transition-state theory on HSE06-D3(BJ)//r²SCAN+rVV10 predicts that the reaction [C2H2O2]H* + RuO4 → [C2H2O2]ORuO2(OH)* at a full inhibitor layer of acetic acid (bound by AcOH + OH* → C2H3O2* + H2O; 3.4 per nm²), less one molecule per cell, on amorphous SiO2 with 4.1 OH per nm² (1.45 nm² cell, gas at 10 Pa) (remark: not checked against measurements; its electronic state is in doubt; one patch of a glass that a learned potential made; the slab has a lower form; with estimated vibrations) has an Arrhenius activation energy of the reaction from the adsorbed state at 250 °C of 1.26 eV, a log10 of the rate constant from the adsorbed state in s⁻¹ at 250 °C of -1.1, a decadic logarithm of the reverse reaction rate constant, k in s⁻¹, at 250 °C of -13.3 and a lg of the reactive collision probability at the surface at 250 °C of -12.4.